With r2SCAN shifted to the HSE06 gap + spin-orbit coupling, we obtain for Cs2PbCl4 (I4/mmm) a refractive index at long wavelengths of 1.82, an electronic permittivity of 3.30, a refractive index at 589 nm of 1.95, a birefringence at long wavelengths of 0.063, a birefringence at 589 nm of 0.167 and an onset of direct absorption at 1 per μm of 2.36 eV.
With r2SCAN shifted to the HSE06 gap, we obtain for RbGdBeF6 (P21/m) a refractive index at long wavelengths of 1.44, an electronic permittivity of 2.08, a refractive index at 589 nm of 1.45, a birefringence at long wavelengths of 0.011, a birefringence at 589 nm of 0.011 and a Abbe number of 130.
Calculations on Ce(PO4)Cl (C2/m) with r2SCAN shifted to the HSE06 gap yield a refractive index at long wavelengths of 2.14, an electronic permittivity of 4.56, a refractive index at 589 nm of 2.45, a birefringence at long wavelengths of 0.311, a birefringence at 589 nm of 0.538 and an onset of direct absorption at 1 per μm of 2.37 eV.
With r2SCAN shifted to the HSE06 gap, we obtain for YMoN3 (P21/m) a refractive index at long wavelengths of 2.76, an electronic permittivity of 7.59, a refractive index at 589 nm of 3.11, a birefringence at long wavelengths of 0.211, a birefringence at 589 nm of 0.443 and an onset of direct absorption at 1 per μm of 1.98 eV.